DFT results

(010)-oriented Ti2N2O surface (#36), 9.1 Å thick layer
functional: MACE-MPA-0 (machine-learned potential)
surface formation energy: 1.22 J/m^2

(100)-oriented BiSi2NbO8 surface (#119), 3.4 Å thick layer
functional: GGA-PBE
surface formation energy: 0.60 J/m^2

(110)-oriented L10 CuAu surface (#123), 16.0 Å thick layer
functional: GGA-PBEsol
density of states within about 0.2 eV of the Fermi energy: 0.276 states/eV per atom

(110)-oriented SnSb surface (#123), 8.7 Å thick layer
functional: GGA-PBE
remark: doubtful
density of states within about 0.2 eV of the Fermi energy: 0.587 states/eV per atom

Y2O3 (R-3c), (0001) surface, 10.0 Å film
functional: LDA
electron affinity: 1.37 eV
lab value: Y2O3 (Ia-3): electron affinity 1.84 eV

galena (PbS) (#225), Pb-site Ga, 1 out of 16
functional: r²SCAN
lattice parameter a: 5.938 Å
mean distance between the dopant and its 6 nearest neighbours: 2.817 Å
relative change in volume per atom: -1.846 %

(11-20)-oriented AlGa3P2As2 surface (#160), 7.9 Å thick layer
functional: LDA
electron affinity: 4.29 eV

(11-20)-oriented AlGaN2 surface (#156), 9.4 Å thick layer
functional: GGA-PBEsol
avg. NN distance rNN: 1.866 Å
height difference between the highest and lowest nuclei in the film: 7.988 Å
minimum distance between any two atoms: 1.797 Å

Pt5La (#191), La-site Ba, 1 out of 6
functional: r²SCAN
remark: doubtful: it includes the strain energy of another functional's geometry
substitutional energy: 1.67 eV

InAgCl4 (#12), sheet, N = 2 layers
functional: LDA
electron affinity: 5.09 eV

Ga3InSe4 (#8), sheet, N = 2 layers
functional: r2SCAN+D3(BJ)
remark: doubtful
ionisation energy: 5.65 eV

Pb3Ag (#225)
functional: r²SCAN
average volume per atom: 27.8 Å³/atom

Al6WTi (#12), Al-site Cd (next to 8 Al, 2 Ti and 2 W), 1 out of 18
functional: AM05
remark: doubtful: it includes the strain energy of another functional's geometry
substitutional energy: 1.00 eV

Al2TiZrSb2 (#22), Sb-site As, 25% As doping
functional: r²SCAN
lattice parameter a: 5.353 Å
lattice constant b: 9.131 Å
unit-cell edge length c: 9.365 Å
mean distance between the dopant and its 14 nearest neighbours: 3.098 Å
relative change in volume per atom: -3.500 %

(110)-oriented zinc-blende SiGe surface, hydrogen-terminated film, 9.8 Å thick
functional: PBE0@PBE
ionisation energy: 5.15 eV

Cu3Ni (Pm-3m)
functional: EAM (force field)
average volume per atom: 11.6 Å³/atom

Al5GaN3As3 (#156)
functional: PBE+D3
density of states within about 0.4 eV of the Fermi energy: 0.081 states/eV per atom

Al2Sc3N5 (#166), N-site O (next to 3 Al and 3 Sc), 20% O doping
functional: LDA
remark: doubtful
total magnetic moment per cell: 0.003 μB
maximum atom-resolved spin moment: 0.001 μB

TaNb3N4 (Pmm2), neutral Ta vacancy, 32-atom cell
functional: rev-vdW-DF2
density of states within about 0.4 eV of the Fermi energy: 0.261 states/eV per atom

Sn2Ge6S3Se5 (Pm), sheet, 2 layers
functional: LDA
CBM effective mass: 0.27 m₀

(110)-oriented WTa2 surface (#123), 9.2 Å thick layer
functional: r2SCAN+rVV10
remark: doubtful: it includes the strain energy of another functional's geometry
surface formation energy: 3.12 J/m^2

MoS2, sheet
functional: GGA-PBE
calculated maximum gap around the Fermi energy: 1.808 eV
calculated highest occupied to lowest unoccupied eigenvalue gap: 1.808 eV

(110)-oriented MoWN surface (#74), 4.5 Å thick layer
functional: GGA-PBE
workfunction: 4.17 eV

W2GaCuO8 (#3)
functional: GGA-PBE
remark: doubtful: it includes the strain energy of another functional's geometry
formation energy per atom: -1.86 eV atom⁻¹